1. orthorhombic TaHfSiO6 (Imm2): SevenNet-0 (machine-learned potential) lowest optical phonon at the zone centre (negative if imaginary) -380.0 cm⁻¹
2. monoclinic Al5Ga3N3As5 (Cm): PET-OMat-S (machine-learned potential) lowest optical phonon at the zone centre (negative if imaginary) 56.18 cm⁻¹
3. InAlNSb (Pmm2): DFT (PBE) lowest optical phonon at the zone centre (negative if imaginary) 77.73 cm⁻¹
4. trigonal InAlYN3 (P3m1): MACE-MPA-0 (machine-learned potential) lowest optical phonon at the zone centre (negative if imaginary) 90.70 cm⁻¹
5. tetragonal Hg3STe2 (I-4m2): MACE-MPA-0 (machine-learned potential) lowest optical phonon at the zone centre (negative if imaginary) 21.71 cm⁻¹
6. orthorhombic Zr3HfS8 (C222): MACE-MPA-0 (machine-learned potential) lowest optical phonon at the zone centre (negative if imaginary) -45.04 cm⁻¹
7. CuPt-ordered AlGaAs2, uniaxially strained by -3% along [1-100]: PET-OMat-S (machine-learned potential) lowest optical phonon at the zone centre (negative if imaginary) 61.97 cm⁻¹
8. rhombohedral TaNbC (R3m): SevenNet-0 (machine-learned potential) lowest optical phonon at the zone centre (negative if imaginary) 139.0 cm⁻¹